When the elementary step CH₃O* + * → CH₃* + O* on Rh(100) is calculated with rev-vdW-DF2, the r(C···O) of the scissile bond in the transition structure is 1.87 Å, the modulus of the imaginary harmonic frequency of the transition structure on a rigid slab is 597 1/cm, the transition-state net Bader charge of the adsorbate is -0.53 e and the change in forward activation energy on including zero-point energy is -0.11 eV. When the reaction COOH* → CO* + OH* on Si/Ti-terminated C54-TiSi2(131) (axes a < b < c) is calculated with rev-vdW-DF2, the r(C···O) of the scissile bond in the transition structure is 1.90 Å, the modulus of the imaginary harmonic frequency of the transition structure on a rigid slab is 264 1/cm, the transition-state net Bader charge of the adsorbate is -1.44 e and the change in forward activation energy on including zero-point energy is -0.08 eV.